Crystal  Symmetry  Method  Result
CoPt  Pmma  r2SCAN  unscreened plasma energy of free electrons 6.22 eV; least unscreened plasma energy over polarisations 5.85 eV; plasmonic quality −ε1/ε2 at 633 nm 0.35; sunlight absorbed by an opaque piece 33 %; daylight through a 10 nm film 15 %; mean interband ε2 from 800 to 2500 nm 35
NbIr3Ga2  P4/mmm  r2SCAN  unscreened plasma energy of free electrons 6.09 eV; least unscreened plasma energy over polarisations 6.00 eV; lowest plasmon 22.78 eV; sunlight absorbed by an opaque piece 44 %; daylight through a 10 nm film 19 %; width of hyperbolic range 0.00 eV
Al9Co2Mg  P6/mmm, No. 191  r2SCAN  unscreened plasma energy of free electrons 4.35 eV; least unscreened plasma energy over polarisations 3.92 eV; lowest plasmon 16.06 eV; sunlight absorbed by an opaque piece 40 %; daylight through a 10 nm film 13 %; width of hyperbolic range 0.00 eV
Au2MgSc  Fm-3m, No. 225  r2SCAN  unscreened plasma energy of free electrons 6.71 eV; lowest plasmon 10.96 eV; plasmonic quality −ε1/ε2 at 633 nm 1.2; sunlight absorbed by an opaque piece 28 %; daylight through a 10 nm film 49 %; mean interband ε2 from 800 to 2500 nm 27